{"formula": "Li2BeSe2", "sg": "Ibam", "case": "bands: hse06, direction: fastest, kelvin: 300, field: 100, length: 50", "xc": "ensemble Monte Carlo (on r2SCAN's valleys corrected by HSE06)", "Monte Carlo electron mobility along the field [cm² V⁻¹ s⁻¹]": 46}
{"formula": "O2 Te1", "sg": "#61", "xc": "a calculation of effective masses (r2SCAN on HSE06+D3's structure, without spin-orbit coupling)", "DOS effective mass of electrons mde [m₀]": 0.92, "valence-band DOS effective mass [m₀]": 1.93, "average hole effective mass [m₀]": 1.58, "smallest vertical gap to the next band up among states near the conduction band edge [eV]": 0.35, "minimum directional electron effective mass [m₀]": 0.64, "effective electron mass mn* in the direction of largest mass [m₀]": 1.34}
{"formula": "Al1 Fe1 N2", "sg": "#115", "xc": "hybrid DFT (HSE06)", "computed min. direct gap [eV]": 2.67}
{"formula": "Cu2 Pb5 Se6", "sg": "#99", "xc": "HSE06 with independent particles", "ε∞ (HSE06-IPA)": 13.44, "HSE06 absorption coefficient at 248 nm [per μm]": 118.06}